Task: estimate the r2SCAN result for NdAuAl (Pnma).
Answer: C11 148 GPa, C12 48.7 GPa, C13 66.3 GPa, C22 152 GPa, C23 76.8 GPa and C33 116 GPa